Calculated properties

HSE06@PBE run on ZrHf2Se6, ultrathin sheet finished: theoretical VBM–CBM gap = 1.3 eV
LDA (VWN) run on InBP2 [P-4m2] finished: theoretical VBM–CBM gap = 0.0 eV
LDA run on WMoCo6 [P-6m2], +0.5% biaxial strain in the (0001) plane finished: theoretical VBM–CBM gap = 0.0 eV
HSE06@PBE run on WSnO5 [Cc], under uniaxial strain of -2% in the [010] direction finished: theoretical VBM–CBM gap = 3.4 eV
HSE06@PBE run on ordered MoSe0.25Te1.75 [Pm] finished: theoretical VBM–CBM gap = 1.1 eV
HSE06@PBE run on WSSe, ultrathin sheet, strained -2.4% along both in-plane axes finished: theoretical VBM–CBM gap = 2.2 eV
SCAN run on GeTiO4 [Cmmm] finished: theoretical VBM–CBM gap = 1.6 eV
PBE run on Fe2TiO5 [Cmc21] finished: theoretical VBM–CBM gap = 0.4 eV; vs experimental value: Fe2TiO5 (pseudobrookite, Cmcm): band gap = 2.3 eV